DFT results

Compound, Space group, Case, Theory, Remark, Result
β-sodium gallate, -, Mn_Ga defect, r²SCAN with HSE06 band edges, -, trap level Et − Ev (+2/+1) 1.16 eV; trap depth Ec − Et (+2/+1) 3.49 eV; trap level Et − Ev (+1/0) 2.35 eV; trap depth Ec − Et (+1/0) 2.30 eV; trap level Et − Ev (0/-1) 3.87 eV; trap depth Ec − Et (0/-1) 0.78 eV
hexagonal silver cobalt oxide, P6_3/mmc, "Cd_Ag defect, site 2a at 0 0 0", HSE06, further charges may be stable, trap level Et − Ev (+1/0) 1.96 eV; trap depth Ec − Et (+1/0) 0.80 eV
LiTbSe2, R-3m, interstitial Se, HSE06, further charges may be stable; 4f levels left out, trap level Et − Ev (+2/0) 0.36 eV; trap depth Ec − Et (+2/0) 1.95 eV; trap level Et − Ev (0/-2) 2.19 eV; trap depth Ec − Et (0/-2) 0.11 eV
rhombohedral cadmium cyanamide, R-3m, H_i defect, r²SCAN with HSE06 band edges, -, trap level Et − Ev (+1/-1) 2.03 eV; trap depth Ec − Et (+1/-1) 1.60 eV
monoclinic Ag2CdSnSeS3, Cm, V_Cd defect, r²SCAN+rVV10 with HSE06 band edges, further charges may be stable, trap level Et − Ev (0/-2) 0.48 eV; trap depth Ec − Et (0/-2) 0.64 eV
monoclinic Ac3Si2S8I, C2/c, S_I defect, r²SCAN+rVV10 with HSE06 band edges, -, trap level Et − Ev (+1/-1) 1.43 eV; trap depth Ec − Et (+1/-1) 2.57 eV
wurtzite aluminum nitride, P6_3mc, V_Al–Be_Al complex, PBE0, Be_Al–v_Al can rearrange into a lower defect, trap level Et − Ev (0/-1) 1.92 eV; trap level Et − Ev (-1/-2) 2.65 eV; trap level Et − Ev (-2/-3) 3.23 eV
cubic Ga4AsP3, P-43m, C_P defect, HSE06, -, trap level Et − Ev (0/-1) 0.05 eV; trap depth Ec − Et (0/-1) 1.89 eV
monoclinic lanthanum yttrium oxide LaY3O6, C2, O_i defect, HSE06, further charges may be stable, trap level Et − Ev (0/-2) 1.85 eV; trap depth Ec − Et (0/-2) 3.34 eV
Cd4Te3Se, R3m, F on Se's site, DD-RSH-CAM, further charges may be stable, trap level Et − Ev (+1/-1) 1.51 eV; trap depth Ec − Et (+1/-1) 0.07 eV
orthorhombic Sb4Se3S3, Pmc2_1, "Ni_Sb defect, site 2b at 0.5 0.42 0.94", HSE06, -, trap level Et − Ev (+1/-1) 0.61 eV; trap depth Ec − Et (+1/-1) 0.89 eV; trap level Et − Ev (-1/-2) 0.80 eV; trap depth Ec − Et (-1/-2) 0.69 eV
triclinic potassium aluminum phosphide K3AlP2, P-1, "Al_P defect, site 2i at 0.5 0.83 0.32", DD-RSH-CAM, -, trap level Et − Ev (+1/0) 0.42 eV; trap depth Ec − Et (+1/0) 1.49 eV; trap level Et − Ev (0/-1) 1.16 eV; trap depth Ec − Et (0/-1) 0.75 eV